Calculated properties

At the PBEsol level, Cd2SrIrO6 (Fm-3m, #225) shows a DOS within ~0.2 eV of EF of 0.443 states/eV per atom.